With transition-state theory on ωB97M-V//r2SCAN+rVV10, we obtain for the reaction O-H* + HfCl4 → O-HfCl3* + HCl on amorphous SiO<sub>2</sub> with 4.1 OH/nm² (at a gas pressure of 10 Pa, in a 1.45 nm² simulation cell) (remark: r2SCAN+rVV10 missed its lab check on sticking probabilities; one patch of a glass that a learned potential made; the slab has a lower form) an Arrhenius activation energy at 250 °C, relative to the adsorbed state of 0.60 eV, a log10 of the rate constant from the adsorbed state in s⁻¹ at 250 °C of 6.8, a log10 k<sub>r</sub> (reverse reaction, k<sub>r</sub> in s⁻¹) at 250 °C of 8.7 and a log10 of the fraction of impinging molecules that react at 250 °C of 0.0.